rev-vdW-DF2 on r2SCAN+rVV10 geometries run on amorphous silicon oxycarbide with 9% C and no H (modelled as Si42C10O64), one triplet O2 molecule, at one cell's lowest site, centred 3.04 Å from the nearest atom of the undisturbed glass, closest contact O to O 3.07 Å (remark: not checked against measurements; the glass is a bond-switching model; the search can miss sites where the gas takes an electron or reacts) finished: solution energy (relative to the free gas, negative if bound) = -0.29 eV
ωB97M-V//ωB97X-D3(BJ) run on the gas-phase dissociation SiCl2I⁻ → SiCl2 + I⁻ (remark: not checked against measurements) finished: 0 K dissociation energy = 1.42 eV
one-shot HSE06 on r2SCAN+rVV10 orbitals and geometries run on vacuum-separated ZrO2 (110) slab containing 6 cation planes and constructed from the tetragonal structure (space group P42/nmc), indexed on a 3.6 × 3.6 × 5.2 Å cell, at -3% biaxial strain, bare (remark: this method missed its lab check; it may have no barrier to the lower form; only metastable; the k-mesh can miss a band edge) finished: depth of the bulk valence band maximum below the average of the two surface vacuum levels = 8.98 eV
r2SCAN-D4//ωB97X-D3(BJ) run on gas-phase dissociation GaMe2(NHMe) → GaMe(NHMe) + CH3 (remark: not checked against measurements) finished: bond cleavage energy at 0 K = 3.02 eV
RPBE ΔSCF on r2SCAN+rVV10 geometries run on bare CoSi2(111), ending in a Si-Co-Si trilayer, surface Co atom (bonded to 7 Si, and to N of the adsorbate; 0.6 Å below the adsorbate-free surface's top heavy atom) beside intact adsorbed Co(CO)3(NO), coverage 0.91 per nm² (remark: its lab check passed, but had no case like this; at best metastable, as a reacted form is lower) finished: ΔEB(Co 2p3/2) relative to the substrate line = 0.01 eV
r2SCAN meta-GGA run on a-InGaZnO (In:Ga:Zn = 5:1:3), 10 non-hydroxyl O atoms (those within 4 Å of the defect) at interstitial H (charge -1; as a hydroxyl; nearest metals In at 2.4 Å, In at 2.6 Å, In at 2.6 Å, Ga at 2.7 Å and In at 3.0 Å) (remark: not checked against measurements; a learned potential made the glass; the structure isn't a minimum in HSE06; it may ionize in a larger cell; metals trap two of the electrons, and in HSE06 such forms are almost never as stable as charge +1; without the cell's charged background, about 0.2 eV higher per unit of positive charge) finished: mean initial-state chemical shift in O 1s binding energy with respect to the same sites in the defect-free host = -0.06 eV
HSE06 hybrid DFT run on V_O with 2 added H near the a-Al2O3/a-InGaZnO4 interface, 2.0 Å into the amorphous Al2O3 from interface 1 (remark: one site in one model; shallow levels aren't counted; the passivant doesn't stay bonded at the defect; includes a wider rearrangement of the stack; its depth differs with its charge) finished: only stable charge state within the gap of amorphous InGaZnO4 = 4 e
ωB97X-D3(BJ) run on gaseous TiH3⁻, triplet, anion of: titanium trihydride finished: shortest center-to-ligand Ti-H distance = 1.876 Å, longest center-to-ligand Ti–H distance = 1.906 Å, smallest angle between two Ti–H bonds at the same Ti atom = 111 deg, largest ∠H–Ti–H = 125 deg